DFT results

compound & symmetry & case & theory & remark & result \\
\hline
gaseous TaS⁺ & - & triplet, cation of: tantalum monosulfide & PBE0-D3(BJ)//ωB97X-D3(BJ) & the singlet is spin-contaminated, so the true gap is probably about twice this; a ground state's spin is unsure & relative electronic energy of the singlet (triplet = 0) 0.14 eV \\
reaction 3/2 [RhCl(PF3)2]2(g) + 11/2 SiH4(g) → Rh3Si4(s) + 6 PF3(g) + 3/2 SiCl2(g) + 11 H2(g) & - & - & RPBE//rev-vdW-DF2 & this method missed its lab check, putting depositions too far uphill & reaction energy (electronic) -2.23 eV; reaction free energy at 200 °C with each gas at 1 bar -10.32 eV; reaction free energy at 300 °C with each gas at 1 bar -11.83 eV; reaction free energy at 400 °C with each gas at 1 bar -13.34 eV \\
antipolar Pbca HfO$_2$ (100) slab in vacuum (6 cation layers) & - & orientation referred to a 10.0 Å × 5.2 Å × 5.0 Å cell, in-plane strain ε$_{xx}$ = ε$_{yy}$ = -3%, uncovered faces & HSE06 on r2SCAN+rVV10 geometries & not checked against measurements; it may have no barrier to the lower form; only metastable; the k-mesh can miss a band edge & bulk-referenced electron affinity (average of the two surfaces) 2.90 eV \\
a-In–Ga–Zn–O with cation ratio In:Ga:Zn = 4:2:3 & - & O atom (bonded to 4 In; 3.35 Å from the defect) at an O vacancy holding one H (charge -1; as H on metal; the missing O was bonded to 2 In and 2 Zn; nearest metals Zn at 1.8 Å, Zn at 1.9 Å, In at 2.1 Å, In at 2.5 Å and Zn at 3.6 Å) & HSE06 on r2SCAN geometries & such values missed their lab check; a learned potential made the glass; it may ionize in a larger cell; metals trap two of the electrons, and in HSE06 such forms are almost never as stable as charge +1 & electric quadrupole coupling constant C_Q of the O-17 nucleus 3.21 MHz \\
transfer of one I atom from adsorbed cyclo[CH(SiI$_3$)CHCHCHCH] to the surface, giving cyclo[CH(SiI$_2$)CHCHCHCH]*, on the silicon-terminated (111) facet of CoSi$_2$ & - & - & rev-vdW-DF2 & this method missed its lab check & forward barrier E$_a$,fwd, referenced to the adsorbed reactant 0.69 eV; E$_a$,app (from the gas-phase reactant) -0.45 eV \\
amorphous gallium-zinc oxide (5:1 Ga:Zn) & - & Ga atom (bonded to 4 O; 2.81 Å from the defect) at an O vacancy holding two H (charge 0; as two H on metals; the missing O was bonded to 3 Ga; nearest metals Ga at 1.6 Å, Ga at 2.0 Å, Ga at 2.1 Å, Ga at 3.5 Å and Ga at 3.5 Å) & r²SCAN & such values missed their lab check; a learned potential made the glass & C_Q(⁷¹Ga) 11.9 MHz; quadrupolar asymmetry parameter η$_Q$ 0.26 \\
surface reaction SiCl* + H* → HCl* + Si* on the Si-terminated TaSi$_2$(10$\bar{1}$2) surface & - & - & rev-vdW-DF2 & - & d(Si–Cl) at the transition state for the bond being cleaved 2.90 Å; Cl-H bond length in the transition state (forming bond) 1.37 Å; magnitude of the imaginary frequency at the transition state in the rigid-slab approximation 34 cm^-1; total net Bader charge of the adsorbed species in the TS geometry -0.25 e; ZPE(TS) − ZPE(reactant state) -0.03 eV \\
clean TiN(100) surface & - & reaction [C2H5O]* + MoO2Cl2 → Cl* + [C2H5O]MoO2Cl at a full inhibitor layer of ethanol (bound by EtOH → C2H5O* + ½ H2; 6.7 per nm²), less one molecule per cell,, 1.78 nm² surface unit cell, gas-phase pressure of 10 Pa & transition-state theory on rev-vdW-DF2//r2SCAN+rVV10 & not checked against measurements; its electronic state is in doubt; no saddle was found; the adsorbed product is only the whole precursor, with a bridging ligand; the products lie above the transition state; with estimated vibrations & log10(r$_{net}$ / s⁻¹) per site at 250 °C, competing reactions neglected -12.8; log10(r$_{net}$ / s⁻¹) per site at 400 °C, competing reactions neglected -5.4; log10(r$_{net}$ / s⁻¹) per site at 550 °C, competing reactions neglected -0.7 \\
product complex of the gas-phase reaction Ru(C2H5)Cp(CO)2 + Si(O)(OSiH3)3 → Ru(CH3CH)Cp(CO)2 + Si(OH)(OSiH3)3 & - & doublet; second reactant: a molecular model of a non-bridging oxygen, which is an Si-O radical; surface modeled: silica & PW6B95-D3(BJ)//ωB97X-D3(BJ) & not checked against measurements & H − H(separated reactants) at 298 K -152.7 kJ/mol \\
the Σ31 (7-32)[11-2] symmetric tilt grain boundary in CsCl-type RuAl & - & - & RPBE & not checked against measurements & γ$_{GB}$ 1.572 J/m2 \\
pristine molybdenum (110) substrate & - & O atom (in OH; bonded to H, and to 3 Mo of the surface; one of 2 alike) of reacted H2O2 (split into 2 × OH (on Mo)), θ = 0.89 nm⁻² & RPBE ΔSCF on r2SCAN+rVV10 geometries & not checked against measurements; other products may be lower & O 1s core-level shift (CLS) referenced to gas-phase H$_2$O$_2$ (O bonded to H and O) after addition of the adsorbate-free substrate's work function -4.05 eV \\
Al vacancy on Al-terminated D023 Al3Zr(001) & - & most stable bulk-truncated termination & r²SCAN & not checked against measurements; this ideal face wouldn't be stable in equilibrium & effective formation energy at 300 °C relative to the stoichiometric bulk crystal 0.32 eV \\
a-In-Ga-Zn-O (In:Ga:Zn = 1:4:1) containing an O_i defect & - & O_a–O_b peroxo species when q = 0, r(O_a–Ga) = 1.90 Å, r(O_a–Zn) = 2.00 Å, r(O_b–Ga) = 2.00, 2.18 Å & HSE06 & a learned potential made the glass; not checked against measurements, and a related check on crystals missed; one site in one model & (0/2-) transition level above the valence band 1.26 eV \\
rhodium aluminide (100) & Pm$\bar{3}$m & relaxed 1×1 slab, t = 17.9 Å, layer spacing d = 1.49 Å at the cut, as-cleaved Al/Rh surfaces, uppermost Rh on the Rh surface & r²SCAN & r2SCAN probably overstates the clean faces' magnetism & outward relaxation relative to the bulk-terminated position -0.15 Å; lateral atomic relaxation from the bulk-truncated position 0.00 Å; QTAIM atomic charge -1.32 e; nearest Rh–Al separation 2.455 Å; local magnetic moment 0.01 μ_B \\
amorphous InGaZnO$_4$ quenched at 3 K/ps & - & O atom (bonded to 2 In and 1 Ga; 3.71 Å from the defect) at interstitial H (charge +1; as a hydroxyl; nearest metals Zn at 2.4 Å, In at 2.7 Å, Zn at 2.9 Å, Ga at 3.0 Å and Zn at 3.0 Å) & HSE06 on r2SCAN geometries & such values missed their lab check; a learned potential made the glass; includes a lasting rearrangement of the glass & electric quadrupole coupling constant C_Q of the O-17 nucleus 5.31 MHz \\
ionizing electron–TaCl$_3$(OH) collision producing TaCl$_3$ + OH⁺ + 2e in the gas phase & - & - & B2GP-PLYP-D3(BJ)//ωB97X-D3(BJ) & not checked against measurements; a ground state's spin is unsure & thermochemical reaction threshold ΔE(0 K) 17.85 eV \\
CH$_3$C(O)CHC(O)O(a) → CH$_3$C(O)CHCO(a) + O(a) on the Cu(111) facet & - & - & rev-vdW-DF2 & not checked against measurements & ΔE of reaction with adsorbates at infinite separation 0.88 eV \\
substitutional H on an O site in amorphous gallium zinc oxide (Ga/Zn = 2/1) & - & charge: -1, H–Ga bond: 1.56 Å, nearest O to H: 2.60 Å & r²SCAN & a learned potential made the glass; this method's wavenumbers just missed their lab check & top harmonic frequency among the H vibrations 1938 cm^-1; Bader charge of H -0.43 e \\
CuAu-I Ga$_{0.5}$Al$_{0.5}$As & - & Ru$_{i}$, alloy with ordered site occupancies & HSE06 & a lower state may be missing; this method missed its lab check on levels & full width at half maximum of the emission band at 300 K for electron capture at charge +1 0.25 eV \\
amorphous Al$_2$O$_3$ film on amorphous InGaZnO$_4$ & - & O atom (bonded to 2 Al at 1.70 to 1.75 Å and 1 In at 2.15 Å; 0.5 Å into the amorphous InGaZnO4 from the interface) in a stack & HSE06 & one small model of the interface & net charge on O from ground-state IAO population analysis -0.90 e \\
solid C12H28GeO4 (SMILES CC(C)[O][Ge]([O]C(C)C)([O]C(C)C)[O]C(C)C) & - & molecular crystal, space group I41/a, 2 formula units per primitive cell & rev-vdW-DF2 & - & mean r(Ge–O) 1.773 Å; shortest intermolecular O···H distance 2.58 Å; closest intermolecular H···H contact 2.34 Å; shortest intermolecular C···H distance 2.96 Å \\
gas-phase dissociative ionization e⁻ + InCpMe → InMe⁺ + Cp + 2 e⁻ & - & - & r2SCAN-D4//ωB97X-D3(BJ) & not checked against measurements & thermochemical reaction threshold ΔE(0 K) 8.54 eV \\
gaseous InH3(NMe3) & - & name: trihydrido(trimethylamine)indium & ωB97M-V//ωB97X-D3(BJ) & - & E$_{cation}$(relaxed, weakly bound fragments) − E$_{cation}$(neutral geometry) -0.92 eV \\
hcp Ru(11-20) with 3.8 O atoms per nm², deposited at random and annealed & - & mean of 2 samples, 80 Å² surface cell & r²SCAN & not checked against measurements & share of surface-reflected electrons that conserve k∥ 0.60; interband reflection fraction for electrons 0.50 \\
reaction AlH3(N(CH3)3)* → AlH3* + N(CH3)3* on Al/Ni-terminated NiAl(110) precovered with 1.2 acac per nm² & - & 1.64 nm² cell, acac: acetylacetonate & harmonic transition-state theory on optB88-vdW//rev-vdW-DF2 & the same calculation in rev-vdW-DF2 missed its lab check on clean surfaces' barriers; only an estimate, as no saddle converged; may be too fast, as any rise to the separated fragments isn't counted & log10 k$_{fwd}$ (s⁻¹) at 200 °C 6.2; log10 k$_{fwd}$ (s⁻¹) at 300 °C 7.5; log10 k$_{fwd}$ (s⁻¹) at 400 °C 8.4; log10(reaction probability per collision from the gas) at 300 °C, site blocking by the layer ignored 0.0 \\
aluminum nitride & P6$_3$mc & (0001) I3 (T2) stacking fault, with a periodicity of 50 Å & r²SCAN & not checked against measurements & calculated band gap reduction 0.182 eV; valence band edge shift with respect to the perfect crystal 0.049 eV; conduction band offset relative to the perfect crystal (positive upward) -0.133 eV \\
rhombohedral lithium niobate & R3c & In$_{Li}$, chemical potentials referenced to the elemental phases & rev-vdW-DF2 with HSE06 band edges & not checked against measurements & defect formation energy with E$_F$ halfway between the VBM and CBM 0.86 eV; ground-state defect charge for E$_F$ − E$_V$ = E$_g$/2 2 e \\
(01$\bar{1}$2) face of α-AlF$_3$ after addition of one AlF$_3$ formula unit & - & ligand transfer F* + BCl3 → Cl* + BFCl2, which hands Cl to the added Al atom (originally bonded to 5 F; already with 2 Cl in place of as many F), 1.92 nm^2 surface supercell & RPBE//r2SCAN+rVV10 & r2SCAN+rVV10 missed its lab check on barriers; a higher saddle may lie on the way; the barrier may be largely the molecule's release from another site & barrier height measured from the adsorbed state 1.11 eV; energy of the TS referenced to the separated reactants 1.28 eV; overall barrier including desorption (largest rise from any state to a later one) 1.28 eV \\
gaseous SiMe3(acac)⁻ & - & doublet, anion of: (acetylacetonato)trimethylsilane & ωB97X-D3(BJ) & - & E$_{ZPE}$ 6.035 eV \\
gas-phase dissociative ionization e⁻ + CoCp(CO)2 → Co(CO)2 + Cp⁺ + 2 e⁻ & - & - & r2SCAN-D4//ωB97X-D3(BJ) & not checked against measurements & thermochemical reaction threshold ΔE(0 K) 11.97 eV \\
reaction Al(CH3CH(CH2)CH3)(N(CH3)2)* → Al(CH3CH(CH2)CH3)* + N(CH3)2* on Al-terminated Al3Ti(110) & - & - & rev-vdW-DF2 & this method missed its lab check & forward barrier E$_a$,fwd, referenced to the adsorbed reactant 0.83 eV \\
the aqueous equilibrium [In(H2O)6]³⁺ + C6H15NO3 ⇌ [In(C6H15NO3)(H2O)3]³⁺ + 3 H2O & - & ligand, in any protonation state: triethanolamine & r2SCAN-D4/SMD//B3LYP-D4 with no outer waters & the same calculation in ωB97M-V/SMD missed its lab check; the method's mean absolute error on like measurements is 8.8 log units & decadic logarithm of the complexation constant at 25 °C 12.8 \\